Task: estimate the DFT-PBEsol result for cubic Pb3MgO [Pm-3m, #221].
Answer: E_f -0.30 eV atom⁻¹

Task: estimate the DFT-HSE06 result for Mn2Li3Au3 [Pmmm] (remark: not the ground state).
Answer: E_f -0.35 eV atom⁻¹

Q: What does DFT-PBEsol give for CrV2Te4 [Cm]?
A: The E_f is -0.26 eV atom⁻¹.

Q: What does r2SCAN+SOC give for trigonal Ta3V2CN4 [P3m1, #156]?
A: The E_f is -1.09 eV atom⁻¹.